Cl4K2Ni in I4/mmm, (001) facet, film thickness 15.0 Å / AM05 (remark: doubtful: it includes the strain energy of another functional's geometry) / surface energy σ 0.1 J m-2
TiMo3 in Cmmm, (010) surface, 4.5 Å film / PET-OMAD-S (machine-learned potential) / surface energy σ 2.6 J m-2
Al4NiSc in P2_1/m, (110) facet, film thickness 11.4 Å / r²SCAN / surface energy σ 1.7 J m-2
TaCrGe in P-62m, (10-10) surface, 5.8 Å film / PBEsol / surface energy σ 2.7 J m-2
AlGdPd in P-62m, (10-10) facet, film thickness 6.2 Å / PET-OMat-S (machine-learned potential) / surface energy σ 1.1 J m-2
Ba2CuP2O8 in C2/m, (001) surface, 19.8 Å film / HSE06 (remark: not the ground state) / surface energy σ 0.3 J m-2
SiTi in Cmmm, (100) facet, film thickness 16.2 Å / r2SCAN+rVV10 (remark: doubtful: it includes the strain energy of another functional's geometry) / surface energy σ 1.8 J m-2
Y2Pd2Al in P4/mbm, (101) surface, 11.7 Å film / SCAN+rVV10 (remark: doubtful: it includes the strain energy of another functional's geometry) / surface energy σ 1.5 J m-2
AgCl6Cs2Ga in Fm-3m, (110) facet, film thickness 14.3 Å / r2SCAN+SOC (remark: doubtful: it includes the strain energy of another functional's geometry) / surface energy σ 0.2 J m-2
IrO3 in R-3c, (11-20) facet, film thickness 7.2 Å / r2SCAN+D3(BJ)-ATM / surface energy σ 1.1 J m-2
Fr2BiF6 in P-3m1, (10-10) surface, 11.4 Å film / r²SCAN / surface energy σ 0.2 J m-2
NbSi4Ti in C2/m, (100) facet, film thickness 6.8 Å / r²SCAN / surface energy σ 1.6 J m-2
ordered Mn2Ga0.5Al2.5 in C2/m, (100) facet, film thickness 17.7 Å / AM05 (remark: doubtful: it includes the strain energy of another functional's geometry) / surface energy σ 2.2 J m-2
Al3B2As5 in R3m, (11-20) surface, 7.5 Å film / LDA (remark: doubtful: it includes the strain energy of another functional's geometry) / surface energy σ 0.7 J m-2
Hf2Se3 in P2_1/m, (010) facet, film thickness 5.5 Å / HSE06 (remark: doubtful: it includes the strain energy of another functional's geometry) / surface energy σ 0.8 J m-2
Hf2Ti4In2C in I4/mmm, (101) surface, 19.6 Å film / r2SCAN+SOC (remark: doubtful: it includes the strain energy of another functional's geometry) / surface energy σ 1.7 J m-2
Fr4HfTe4 in I-42m, (110) facet, film thickness 5.5 Å / PBEsol / surface energy σ 0.2 J m-2
AlNb5 in Cmmm, (010) facet, film thickness 13.6 Å / HSE06 (remark: doubtful: it includes the strain energy of another functional's geometry) / surface energy σ 2.6 J m-2
CaTe3Y2 in Immm, (010) facet, film thickness 12.2 Å / PET-MAD-S 1.6 (machine-learned potential) / surface energy σ 0.3 J m-2
AuGaTe3 in P-1, (010) surface, 12.8 Å film / PET-OMat-S (machine-learned potential) / surface energy σ 0.2 J m-2
HfNiPtZn in I-4m2, (100) facet, film thickness 4.0 Å / PET-OMat-S (machine-learned potential) / surface energy σ 1.6 J m-2
ordered SrNi2Ge0.5Si0.5 in P-3m1, (10-10) facet, film thickness 3.5 Å / WC (remark: doubtful: it includes the strain energy of another functional's geometry) / surface energy σ 1.8 J m-2
Au2CuNi3Sn6 in P-31m, (10-10) facet, film thickness 12.2 Å / PBEsol / surface energy σ 1.1 J m-2
Sc2SnN in P63/mmc, (10-10) surface, 14.1 Å film / PBEsol (remark: doubtful: the cell's symmetry or starting geometry may have kept it from a lower structure) / surface energy σ 1.9 J m-2
BaRu2O8 in C2/m, (110) surface, 9.4 Å film / LDA (remark: doubtful: it includes the strain energy of another functional's geometry) / surface energy σ 0.2 J m-2
ordered BaAgAs0.5Sb0.5 in P-6m2, (11-20) facet, film thickness 9.4 Å / SG4 (remark: doubtful: it includes the strain energy of another functional's geometry) / surface energy σ 0.7 J m-2
La3Rh2CuIn3 in P-62m, (10-10) surface, 19.5 Å film / r²SCAN / surface energy σ 1.1 J m-2
PRhTa in Pnma, (001) facet, film thickness 3.6 Å / PET-MAD-S 1.6 (machine-learned potential) / surface energy σ 2.3 J m-2
CN2Sc6 in C2/m, (100) facet, film thickness 6.9 Å / r²SCAN / surface energy σ 1.3 J m-2
Ge2NiPd2Ru in P4_2/nmc, (001) facet, film thickness 6.4 Å / PET-OMat-S (machine-learned potential) / surface energy σ 1.1 J m-2
AlBaGeZn2 in I4mm, (100) facet, film thickness 6.7 Å / PBEsol / surface energy σ 0.9 J m-2
Ge2RuZr2 in P4/mbm, (100) facet, film thickness 16.1 Å / HSE06 (remark: doubtful: it includes the strain energy of another functional's geometry) / surface energy σ 2.2 J m-2